| crystal | symmetry | case | theory | distance from the Ag atom to its nearest neighbour, S (charge +1) [Å] |
|---|---|---|---|---|
| wurtzite CdS | P63mc | interstitial Ag | DD-RSH-CAM | 2.65 |